Calculated properties

formula; space group; system; theory; remark; result
wurtzite GaN; P63mc; Li on Ga's site next to interstitial F, in its lowest form at each charge; HSE06 hybrid DFT; not checked against measurements; "lowest principal elastic dipole moment at charge -2 and E_F = E_v (positive sign: defect expands the lattice) 8.8 eV; middle principal elastic dipole moment at charge -2, Fermi level at VBM (sign convention: positive expands the crystal) 10.9 eV; highest elastic dipole principal value for the defect with charge -2, Fermi level at the top of the valence band (expansion positive) 19.2 eV"
cubic Y2O3; Ia-3; interstitial O, in its lowest form at each charge; r2SCAN meta-GGA; not checked against measurements; "lowest eigenvalue of the elastic dipole tensor in charge state 0 (positive for lattice expansion) 2.0 eV; second-largest principal component of the elastic dipole tensor for charge state 0 (positive if the defect expands the lattice) 7.5 eV; maximum eigenvalue of the elastic dipole tensor P_ij for q = 0 (positive = expansive) 11.2 eV"